Calculated properties

formula	space group	functional	K$_0$ [GPa]	measured
Ir$_3$Au	R-3m, rhombohedral	MACE-MPA-0 (machine-learned potential)	284	-
rock-salt LiBr	Fm-3m	PET-OMAD-S (machine-learned potential)	30	bulk modulus = 24.1 GPa (ultrasonic)
Ba2Mg3Al	R-3m	SevenNet-0 (machine-learned potential)	25	-
YPt$_2$In	Fm-3m, cubic	SevenNet-0 (machine-learned potential)	119	-
Zr$_2$TiAuN	P4/mmm, tetragonal	PBEsol	180	-
Ir3Li	P4/mmm	PBEsol	121	-
Cd$_2$HgSeTe$_2$	Cm, monoclinic	PET-MAD-S 1.6 (machine-learned potential)	41	-
LaHBr2	R3m	rVV10	28	-